Calculated properties

When SrAgSb (space group No. 194) is calculated with DFT-PBEsol, the formation energy from the elements is -0.76 eV per atom. We ran PET-OMat-S (machine-learned potential) on BaCaPd (space group No. 11) and found that its polycrystalline shear modulus in the Voigt-Reuss-Hill approximation is 9.39 GPa, its Young's modulus E in the Hill approximation is 24.20 GPa, its Poisson's ratio from the Hill-averaged bulk and shear moduli is 0.289, its longitudinal sound velocity vl (polycrystalline) is 2.775 km/s, its polycrystalline shear wave velocity is 1.512 km/s and its Debye temperature from elastic wave velocities is 149.0 K.